Calculated properties

| Formula | Symmetry | Functional | Remark | Energy relative to the composition-weighted average of Rb2KCu3As2 and Rb2KCu3P2 in their R-3m forms [meV/atom] |
|---|---|---|---|---|
| Cu3KRb2AsP | R3m, rhombohedral | WC | doubtful: it includes the strain energy of another functional's geometry | 0.153 |